Calculated properties

- CrTc2O2F7 (C2/c): HSE06 magnetic moment 0.00 μB/atom
- Y2Fe2CoIr (C2/m): r2SCAN magnetic moment 0.99 μB/atom
- monoclinic AgInO₅As (No. 12): r2SCAN+rVV10 magnetic moment 0.00 μB/atom
- LaAg5In2 (P21/m): r2SCAN magnetic moment 0.00 μB/atom
- orthorhombic Cu₂Ru₅Hf (No. 28): r2SCAN (remark: the magnetic order is undecided) magnetic moment 0.07 μB/atom
- orthorhombic Mo₂SnBa₂N₄ (No. 26): r2SCAN magnetic moment 0.00 μB/atom
- Cr5Ge (P4/mmm): r2SCAN magnetic moment 0.34 μB/atom
- FeIn2Se3S (P41): HSE06+D3 magnetic moment 0.00 μB/atom